compound & case & functional & remark & d$_{min}$(In_ads-P_surf) [Å] & d$_{min}$(C_ads-Ga_surf) [Å] & largest Δd(In-C) on adsorption [Å] \\
\hline
TMIn on the bare GaP(110) surface & associative (non-dissociative) adsorption at 0.80 nm⁻² & r2SCAN+rVV10 & partly dissociated, with a bond stretched by over 18%; at best metastable, as a reacted form is lower in r2SCAN+rVV10 & 2.63 & 2.02 & 0.561 \\